DFT results

crystal, method, remark, activation energy relative to the separately adsorbed reactants [eV]
CH2CCHCH* + O* → CH2CCHC* + OH* on Ir(111), optB88-vdW//rev-vdW-DF2, the same calculation in rev-vdW-DF2 missed its lab check, 1.41
reaction Mo(N(CH3)2)2* + O* → Mo(CH3NCH2)(N(CH3)2)* + OH* on Mo(111), r2SCAN+rVV10//rev-vdW-DF2, the same calculation in rev-vdW-DF2 missed its lab check, 0.93